DFT results

With r²SCAN, we obtain for an interstitial H atom (H_i) in trigonal Ni2Cu3Al6 (space group P-3m1, #164) a binding energy Eb of one inserted H atom of -0.83 eV, a volume change on inserting one H atom of 2.0 Å³ and a change in total magnetic moment of the cell on adding one H atom of 0.00 Bohr magnetons.
Calculations on HfO2: polar orthorhombic HfO2 with 3 O removed, in charge state +2, structure fbdd38 with r²SCAN yield an energy change from the start of -0.33 eV.
With Quantum ESPRESSO (PBE, equivalent core), we obtain for the oxygen-bridged dimer of Si (left) and Si(NH) (right), each capped with hydrogen, subjected to −1% strain a Si 2p CLS (left atom) of 1.29 eV and a right-atom Si 2p BE shift of 1.48 eV.
With r²SCAN, we obtain for LiGdOSe (space group R-3m) a heat of formation of -2.6 eV/atom.
Calculations on Si: the Si(001) surface with 2 C and 1 O added, structure dfe5b7 with our DFT code (PBEsol) yield an energy change from the start of -0.57 eV.
With VASP (PBEsol), we obtain for SiC (polytype 4H, dopant Al, dopant concentration 10^20/cm³, growth temp. 2000 °C, anion share 0.8) a log10 of the p-type carrier density in 1/cm³ of 19.40, an acceptor ionisation energy of 0.160 eV and a chemical-potential supersaturation of -0.488 eV.
Calculations on monoclinic K2BeH4 (space group P21/m, #11) with HSE06 yield a calculated Eg^dir of 5.90 eV.
With r²SCAN, we obtain for tetragonal ThGeTe (space group P4/nmm, #129) a net spin moment of 0.0 Bohr magnetons per atom.